Simulation summary

Q: What does ωB97M-V//ωB97X-D3(BJ) give for O atom elimination from IrO2Cl upon gas-phase electron capture to leave the IrOCl⁻ anion (remark: not checked against measurements; unsure, as CCSD(T) disagrees; a ground state's spin is unsure)?
A: The thermochemical threshold energy at 0 K is 1.87 eV.

Task: estimate the transition-state theory on CCSD(T)//PBE0-D3(BJ) result for the gas-phase reaction TeH(OEt) → TeH2 + MeCHO (remark: not checked against measurements).
Answer: log10 of the high-pressure rate constant in s⁻¹ (200 °C) -15.2, log10 of the high-pressure rate constant in s⁻¹ (300 °C) -10.2 and log10 of the high-pressure rate constant in s⁻¹ (400 °C) -6.7

Q: What does DFT (r2SCAN) give for an O atom (bonded to 2 In and 2 Zn at 1.96 to 2.21 Å) in amorphous In-Ga-Zn oxide (In:Ga:Zn = 4:2:3) (defect-free, quenched sample 4) (remark: such values missed their lab check; a learned potential made the glass)?
A: The quadrupole coupling C_Q of ¹⁷O is 2.81 MHz and the field-gradient asymmetry η is 0.83.

Task: estimate the BEEF-vdW on rev-vdW-DF2 geometries result for an ordered monolayer of the thiol C11H24OS (R-SH → RS* + ½ H2, R = 11-hydroxyundecyl) on clean Co(0001) (remark: not checked against measurements; a small difference, which magnifies errors).
Answer: reaction energy per added molecule (on going from 3.81 to 4.76 per nm², negative if favourable) -1.6 eV and reaction energy per added molecule (on going from 4.76 to 5.44 per nm², negative if favourable) -2.3 eV

Task: estimate the optB88-vdW//rev-vdW-DF2 result for SiCl3_ads → SiCl2_ads + Cl_ads on silicon-terminated tetragonal WSi2(112) (remark: not checked against measurements).
Answer: reaction energy (each species adsorbed separately) -0.33 eV

Task: estimate the rev-vdW-DF2 result for Si-terminated hexagonal MoSi2(10-11) with adsorbed Mo(PF3).
Answer: net Bader charge on the adsorbate 0.07 e, work function change on adsorption (one adsorbate per 1.07 nm²) 0.05 eV and highest harmonic wavenumber of the adsorbate 812 cm-1

Q: What does transition-state theory on CCSD(T)//PBE0-D3(BJ) give for the gas-phase reaction Ga(NEtMe)3 + H2S → Ga(NEtMe)2(SH) + HNEtMe (remark: not checked against measurements; the reactants first form a complex; the barrier from the reactants' complex may be much higher)?
A: The log10 of the rate per molecule in s⁻¹ under 100 Pa of the co-reactant (200 °C) is 1.6, the log10 of the rate per molecule in s⁻¹ under 100 Pa of the co-reactant (300 °C) is 1.6 and the log10 of the rate per molecule in s⁻¹ under 100 Pa of the co-reactant (400 °C) is 1.6.

Task: estimate the RPBE//rev-vdW-DF2 result for the reaction BC* → B* + C* on Al/Ir-terminated IrAl(110) (remark: not checked against measurements).
Answer: reaction energy (each species adsorbed separately) 0.27 eV

Q: What does hybrid DFT (HSE06) give for Pd on Se's site in free-standing monolayer 2H-MoSe2?
A: The most stable charge with Fermi level in mid gap is 0.00 e, the highest stable charge is 0.00 e and the lowest stable charge is -1 e.

Q: What does r2SCAN+rVV10 give for the reaction Si-O + HF → Si-F + H-O of one molecule with one Si-O bond in hydrogen-free a-SiOC containing 9 at.% carbon (Si42C10O64 cell) (before the molecule arrives, at one 1.67 Å bond selected for its low-energy transition state, attacked Si coordinated to 4 O, leaving O to 2 Si at 133° to that bond) (remark: the glass is a bond-switching model)?
A: The Bader charge of the attacked Si is 3.26 e and the Bader charge of the leaving O is -1.61 e.

Task: estimate the LAK + Landauer transport result for the MnP-type NiSi (110) twin boundary with Cl in place of Si (GB solute coverage = 1.47 atoms nm⁻²) (remark: the same calculation in r2SCAN missed its lab check on pure metals' clean boundaries; may not be converged).
Answer: specific resistance added to the clean boundary's 0.48 fΩ m², specific resistance 1.67 fΩ m², mean electron reflection probability 49.9 % and Landauer conductance per area 0.2998 ×10¹⁵ S/m²

Q: What does PBEsol on HSE06 geometries give for the C_N defect in wurtzite aluminum nitride (charge 0, spin 1/2, about Cs symmetry, nucleus: Al with 3 N at 1.89 Å and 1 C at 1.93 Å, 1.93 Å from the atom with the most spin) (remark: the isotropic part lacks core polarization)?
A: The isotropic ²⁷Al hyperfine coupling a is -18.5 MHz and the axial ²⁷Al hyperfine coupling b (A∥ = a + 2b) is 0.89 MHz.

Q: What does DFT (r2SCAN) give for an O atom (bonded to 3 In and 1 Zn at 2.09 to 2.31 Å) in a-InGaZnO (In:Ga:Zn = 3:1:2) (no defects, quench #7) (remark: such values missed their lab check; a learned potential made the glass)?
A: The quadrupole coupling C_Q of ¹⁷O is -2.16 MHz and the field-gradient asymmetry η is 0.58.

Q: What does ωB97M-V//ωB97X-D3(BJ) give for electron attachment to an isolated RhF(OH) molecule with dissociation into neutral RhF and the OH⁻ anion (remark: not checked against measurements)?
A: The thermochemical threshold energy at 0 K is 1.59 eV.

Q: What does scalar-relativistic ωB97M-V give for a pair of neutral Cs and W atoms in vacuum (lowest electronic state found, relative to the separated-atom limit) (remark: not checked against measurements; lacks spin-orbit coupling, which matters here)?
A: The interaction energy (1.2 Å apart) is 140.4 eV, the interaction energy (1.3 Å apart) is 94.54 eV, the interaction energy (1.4 Å apart) is 63.36 eV, the interaction energy (1.5 Å apart) is 42.58 eV, the interaction energy (1.6 Å apart) is 28.50 eV and the interaction energy (1.8 Å apart) is 12.55 eV.

Task: estimate the optB88-vdW//rev-vdW-DF2 result for the reaction CH2CH* → C2H2* + H* on Mo(321) (remark: not checked against measurements).
Answer: reaction energy (each species adsorbed separately) -0.97 eV

Task: estimate the DFT (r2SCAN) result for Ir (iridium) in Fm-3m, #225 ((111)[11-2] shear at a constant hydrostatic pressure of 8 GPa, other stress components relaxed, stress and strain relative to the hydrostatic state).
Answer: stiffness of the softest long-wavelength acoustic wave (at 7% shear strain) 158.0 GPa and stiffness of the softest long-wavelength acoustic wave (at 10.5% shear strain) 104.5 GPa

Task: estimate the r2SCAN-D4//ωB97X-D3(BJ) result for the gas-phase dissociation RuCpEt(CO)2 → RuEt(CO)2 + Cp (remark: not checked against measurements).
Answer: bond dissociation energy at 0 K 3.63 eV

Q: What does ωB97M-V//ωB97X-D3(BJ) give for the gas-phase dissociation GaMe2(SiH3)⁺ → GaMe2⁺ + SiH3 (remark: not checked against measurements)?
A: The dissociation energy at 0 K is 0.62 eV.

Q: What does DFT (r2SCAN) give for an In atom (bonded to 6 O; 2.97 Å from the defect) at interstitial H (charge -1; as H on metal; nearest metals In at 1.8 Å, In at 2.0 Å, Ga at 2.8 Å, In at 3.0 Å and Ga at 3.1 Å) in amorphous In-Ga-O with In:Ga = 3:1 (remark: not checked against measurements; a learned potential made the glass; usually not the lowest form at this charge; without the cell's charged background, about 0.2 eV higher per unit of positive charge; with the core hole its sign may differ)?
A: The initial-state In 1s binding-energy shift (relative to its element's mean in the defect-free film) is 0.03 eV and the initial-state In 1s binding-energy shift (relative to the same atom without the defect) is 0.16 eV.

Q: What does hybrid DFT (HSE06) give for polar orthorhombic Hf0.5Zr0.5O2 whose cation sites are 6.25% Y and 6.25% Sc, with 3.12% of the O sites vacant to compensate (σ = 0, Hf14Zr14Y2Sc2O62 SQS (one configuration), monodomain, direction 1 = longest axis, direction 3 = +P defined from the fluorite structure) (remark: not checked against measurements; the polar phase is strongly distorted)?
A: The elastic constant C11 is 257 GPa, the elastic constant C22 is 408 GPa, the elastic constant C33 is 394 GPa, the elastic constant C23 is 132 GPa, the elastic constant C13 is 64 GPa and the elastic constant C12 is 121 GPa.

Q: What does DFT (r2SCAN) give for wurtzite Ga0.75Sc0.25N containing 2.08 at.% lutetium relative to total cations (zero pressure, one Ga35Sc12LuN48 SQS) (remark: not checked against measurements)?
A: The lattice constant a is 3.284 Å and the lattice constant c is 5.214 Å.

Task: estimate the HSE06-D3(BJ)//r2SCAN+rVV10 result for the reaction SiCl4(g) → SiCl3* + Cl* (dissociative adsorption; SiCl3 goes to the C atom and Cl to the Si atom) at an atom of a step's edge and a top atom bonded to it (bare Si and bare C) on H-precovered 4H-SiC(000-1) surface with bilayer steps, bare only where the reaction needs open sites (in-plane supercell area 2.62 nm²) (remark: r2SCAN+rVV10 missed its lab check on barriers).
Answer: activation barrier (from the adsorbed state) 0.07 eV, transition-state energy (relative to the separated reactants) -0.50 eV, reverse barrier 3.20 eV and overall barrier (largest rise from any state to a later one) 0.07 eV

Task: estimate the r2SCAN+SOC result for IrSn4 in Ccce (r2SCAN structure, axes c < a < b).
Answer: product ρλ of resistivity and mean free path (constant mean free path, along a) 19.4 ×10⁻¹⁶ Ω m², product ρλ of resistivity and mean free path (constant mean free path, along b) 24.3 ×10⁻¹⁶ Ω m², product ρλ of resistivity and mean free path (constant mean free path, along c) 20.2 ×10⁻¹⁶ Ω m² and product ρλ of resistivity and mean free path (constant mean free path, from the conductivity's mean over directions) 21.1 ×10⁻¹⁶ Ω m²